{"formula": "GdCo2IrPt2", "sg": "Imma", "xc": "DFT (PBEsol)", "energy of mixing from GdIr3Pt2 and GdCo3Pt2 in the P6/mmm structure [meV/atom]": -1.333, "Poisson's ratio (Hill average)": 0.316, "longitudinal speed of sound in a polycrystal [km/s]": 4.379, "transverse speed of sound in a polycrystal [km/s]": 2.273, "elastic Debye temperature [K]": 301.9}